(021)-oriented Ca₃Bi₂O surface in Cmcm, orthorhombic, Bi-terminated, with Ca beneath by r2SCAN+rVV10 -> E_vac − EF 3.94 eV
(101̄0)-oriented LaPt₂B surface in P6₂22, hexagonal, terminated by half a layer of Pt, with Pt beneath by r²SCAN -> E_vac − EF 3.87 eV
(112)-oriented BaAuSn₃ surface in I4mm, tetragonal, Au-terminated, with BaSn₂ beneath by r²SCAN -> E_vac − EF 3.78 eV
(0001)-oriented Fe₃Rh₄Zn surface in R3̄m, rhombohedral, Zn-terminated, with Rh beneath by r²SCAN -> E_vac − EF 4.56 eV